- ordered Mg0.25Zn0.75S (space group No. 156), ε_biax = +1.5% in the (0001) plane, all other strains zero: PET-OMat-S (machine-learned potential) energy relative to the unstrained cell 4.313 meV/atom, mean in-plane stress, positive in tension 2.139 GPa
- ordered TiSi0.75Ge0.25 (space group No. 47), (010) biaxial strain, ε = -1%: PBEsol (remark: doubtful) energy relative to the unstrained cell 2.475 meV/atom
- LaLuF6 (space group No. 10), under uniaxial strain of +0.8% in the [010] direction: SevenNet-l3i5 (machine-learned potential) energy relative to the unstrained cell 0.334 meV/atom, uniaxial stress, positive in tension 0.834 GPa
- Sn2SiGe3 (space group No. 156), (0001) biaxial strain, ε = -1.5%: r²SCAN energy relative to the unstrained cell 6.280 meV/atom, mean in-plane stress, positive in tension -2.465 GPa
- 6H-ZnS, (0001) biaxial strain, ε = -1.5%: Stillinger-Weber (force field) energy relative to the unstrained cell 3.394 meV/atom, mean in-plane stress, positive in tension -2.042 GPa
- Bi2Te2Se (space group No. 160), under uniaxial strain of -0.8% in the [1-100] direction: PET-OMat-S+D3(BJ) (machine-learned potential) energy relative to the unstrained cell 0.229 meV/atom, uniaxial stress, positive in tension -0.287 GPa
- In2PAs (space group P-4m2), +2% uniaxial strain along [001], other dimensions held: LDA energy relative to the unstrained cell 2.849 meV/atom, uniaxial stress, positive in tension 1.756 GPa
- wurtzite BAs (space group No. 186), (0001) biaxial strain, ε = -1%: GFN1-xTB (tight binding) energy relative to the unstrained cell 3.460 meV/atom, mean in-plane stress, positive in tension -4.364 GPa
- ZrSnTe4, sheet, +1.6% biaxial strain in its plane: r2SCAN+D3(BJ) energy relative to the unstrained cell 4.719 meV/atom, mean in-plane stress, positive in tension 0.906 N/m
- LiNbO3-type MnSnO3, (0001) biaxial strain, ε = +1%: PBEsol energy relative to the unstrained cell 2.173 meV/atom, mean in-plane stress, positive in tension 2.990 GPa
- β-MoNi4, (001) biaxial strain, ε = +0.5%: PET-OMat-S (machine-learned potential) energy relative to the unstrained cell 0.430 meV/atom, mean in-plane stress, positive in tension 1.172 GPa
- monoclinic Na2CO3, (001) biaxial strain, ε = +0.75%: PBEsol energy relative to the unstrained cell 0.457 meV/atom, mean in-plane stress, positive in tension 0.836 GPa
- ordered Mg0.25Cd0.25Zn0.5Te (space group No. 8), (001) biaxial strain, ε = +1.5%: LDA energy relative to the unstrained cell 2.754 meV/atom, mean in-plane stress, positive in tension 0.972 GPa
- Ag6SiMoO8 (space group R3), +0.75% biaxial strain in the (10-10) plane: PBE energy relative to the unstrained cell 0.243 meV/atom, mean in-plane stress, positive in tension 0.408 GPa
- ordered Mg0.5Cd0.25Zn0.25O (space group No. 123), (100) biaxial strain, ε = -1.5%: PBE energy relative to the unstrained cell 3.908 meV/atom, mean in-plane stress, positive in tension -3.828 GPa
- magnesite (MgCO3) (space group R-3c), +3.6% uniaxial strain along [11-20], other dimensions held: PBE+D3 energy relative to the unstrained cell 8.321 meV/atom, uniaxial stress, positive in tension 7.271 GPa
- ordered Zr0.5Ti0.5SnS4 (space group No. 12), (001) biaxial strain, ε = -1.2%: PBEsol energy relative to the unstrained cell 2.361 meV/atom, mean in-plane stress, positive in tension -1.222 GPa
- wurtzite InN (space group P63mc), +3% biaxial strain in the (0001) plane, other dimensions held: r²SCAN energy relative to the unstrained cell 26.54 meV/atom, mean in-plane stress, positive in tension 8.712 GPa
- InGa2N3 (space group No. 186), ε_biax = -1.5% in the (0001) plane, all other strains zero: PET-MAD-S 1.6 (machine-learned potential) energy relative to the unstrained cell 7.463 meV/atom, mean in-plane stress, positive in tension -6.450 GPa
- MoSTe, sheet, +1% biaxial strain in its plane: Stillinger-Weber (force field) energy relative to the unstrained cell 1.961 meV/atom, mean in-plane stress, positive in tension 0.938 N/m
- 3C-SiC (space group F-43m), +2% uniaxial strain along [001]: GFN1-xTB (tight binding) energy relative to the unstrained cell 3.451 meV/atom, uniaxial stress, positive in tension 4.958 GPa
- In2SbBi (space group No. 11), (001) biaxial strain, ε = +1.6%: PET-OMAD-S (machine-learned potential) energy relative to the unstrained cell 1.467 meV/atom, mean in-plane stress, positive in tension 0.486 GPa
- karrooite (MgTi2O5) (space group No. 63), (100) biaxial strain, ε = -2%: rigid-ion Morse (force field) energy relative to the unstrained cell 6.446 meV/atom, mean in-plane stress, positive in tension -4.528 GPa
- Si2GeSn (space group Cm), +1% biaxial strain in the (001) plane, other dimensions held: GFN1-xTB (tight binding) energy relative to the unstrained cell 2.521 meV/atom, mean in-plane stress, positive in tension 1.657 GPa
- Sn4S5Se3, sheet, -1% uniaxial strain in its plane, at right angles to a shortest lattice vector: LDA energy relative to the unstrained cell 0.973 meV/atom, uniaxial stress, positive in tension -0.706 N/m
- In2Al3P3As2 (space group R3m), +2.4% biaxial strain in the (0001) plane: GFN1-xTB (tight binding) energy relative to the unstrained cell 9.900 meV/atom, mean in-plane stress, positive in tension 2.679 GPa
- PtO2, nanosheet, under an in-plane biaxial strain of +1.6%: rSCAN energy relative to the unstrained cell 7.828 meV/atom, mean in-plane stress, positive in tension 2.924 N/m
- ordered InSe0.75S0.25 (space group No. 160), ε_biax = -2.4% in the (0001) plane, all other strains zero: PBE+D3 (remark: doubtful: it includes the strain energy of another functional's geometry) energy relative to the unstrained cell 13.14 meV/atom
- AgCu2Sn (space group No. 187), (0001) biaxial strain, ε = +0.8%: PET-OMAD-S (machine-learned potential) energy relative to the unstrained cell 0.862 meV/atom, mean in-plane stress, positive in tension 1.058 GPa
- ordered In0.5Ga0.5P0.5As0.5 (space group No. 6), (100) biaxial strain, ε = -1.5%: r²SCAN energy relative to the unstrained cell 5.471 meV/atom, mean in-plane stress, positive in tension -2.462 GPa
- ordered Hf0.25Zr0.25Ti0.5O2 (space group No. 82), ε_biax = +1.5% in the (001) plane, all other strains zero: MACE-MPA-0 (machine-learned potential) energy relative to the unstrained cell 7.947 meV/atom, mean in-plane stress, positive in tension 7.481 GPa
- NbAs (space group No. 109), +3% axial strain along [100] at fixed cross-section: PET-OMat-S+D3(BJ) (machine-learned potential) energy relative to the unstrained cell 13.05 meV/atom, uniaxial stress, positive in tension 7.858 GPa